Calculated properties

Crystal & Space group & System & experiment & Method & Remark & Result \\
\hline
LiSbSe₂ & R-3m & - & - & r2SCAN & - & CBM effective mass 0.20 m₀ \\
A15 Mo3Si & Pm-3n & - & density = 8.9 g/cm³ (A15), a = 4.888 Å (A15) & PBE & - & ρ 8.866 g/cc; average nearest-neighbour interatomic distance 2.527 Å; unit-cell parameter a 4.910 Å; ⟨d⟩ from the Mo site to its 14 NNs 2.853 Å \\
ordered W₀.₅Mo₀.₅C & Pmm2 & uniaxial strain ε = +1.6% along [010] & - & PBE & - & average volume per atom 10.5 Å^3/atom \\
SnBiSbSe₄ & R3m & - & - & r2SCAN+rVV10 & - & density of states within about 0.2 eV of the Fermi energy 0.350 states/eV per atom \\
ordered CsCl₀.₂₅Br₀.₇₅ & Cmmm & biaxially strained by -0.5% in the (001) plane & - & PET-MAD-S 1.6 (machine-learned potential) & - & average volume per atom 38.8 Å^3/atom \\
In2AlGaS6 & P1 & - & - & r2SCAN & doubtful & directionally averaged hole effective mass (harmonic mean) 1.024 m₀ \\
B3 AlP & - & - & - & PET-OMat-S (machine-learned potential) & - & average volume per atom 20.9 Å^3/atom \\
Janus SnSSe & - & - & - & LDA & - & average volume per atom 23.0 Å^3/atom \\